First-principles data

We ran r2SCAN+rVV10 on β-Ta2N(0001) on tetragonal molybdenum disilicide (110) and found that its work of separation per unit area is 5.13 J m⁻², its minimum interfacial distance is 2.50 Å and its contact potential difference V_CPD is 0.81 eV.
We ran r2SCAN with hybrid band edges on amorphous Hf0.6Al0.4O1.8 on top of germanium (remark: a learned potential made the glass; this method failed its lab check) and found that its electron barrier from the semiconductor into the insulator is 2.823 eV and its hole barrier from the semiconductor into the insulator is 3.141 eV.
We ran r2SCAN+rVV10 with HSE06 band edges on silver(111) on top of copper aluminum oxide (01−12) and found that its φ_Bn is 1.56 eV.
When amorphous Nb0.5Y0.5O1.71N0.19 on top of AlGaAs2 is calculated with dielectric-dependent PBE0 (remark: a learned potential made the glass; this method failed its lab check), the calculated insulator bandgap E_g is 4.601 eV.
When the marcasite-type nickel diantimonide (010)/tetragonal SrCu2O2(100) interface is calculated with r2SCAN+rVV10 with HSE06 band edges (remark: this method failed a lab check: a barrier's change between two metals on one substrate), the φ_Bn is 1.55 eV and the φ_Bp is 1.54 eV.
We ran r2SCAN+rVV10 with HSE06 band edges on cubic strontium oxide (100)/cubic dysprosium oxide (110) (remark: 4f levels left out) and found that its hole barrier from the film into the substrate is 0.71 eV and its electron barrier from the substrate into the film is -0.01 eV.
When amorphous In2Zn2O5 on top of gallium nitride is calculated with r2SCAN with hybrid band edges (remark: a learned potential made the glass), the hole barrier from the semiconductor into the insulator is 0.862 eV.
We ran r2SCAN+rVV10 on orthorhombic thallium iodide (111) on silica(100) (P41212) and found that its minimum interfacial distance is 2.28 Å.
When LaZn in contact with c-BN(001) is calculated with r2SCAN with HSE06 band edges (remark: this method failed its lab check), the φ_Bn is 3.89 eV and the φ_Bp is 1.89 eV.
When orthorhombic Ru4Si3(001) on CsCl-type NdCd(110) is calculated with r2SCAN+rVV10, the work of separation per unit area is 3.39 J m⁻², the minimum interfacial distance is 2.77 Å and the contact potential difference V_CPD is 1.12 eV.
We ran r2SCAN+rVV10 with HSE06 band edges on cubic cobalt aluminate (100)/cubic germanium telluride (100) and found that its hole barrier from the film into the substrate is -2.83 eV and its electron barrier from the substrate into the film is 1.98 eV.
We ran r2SCAN with HSE06 band edges on TiPt8 in contact with aluminum antimonide (110) (remark: this method failed its lab check) and found that its φ_Bn is 1.06 eV and its φ_Bp is 0.51 eV.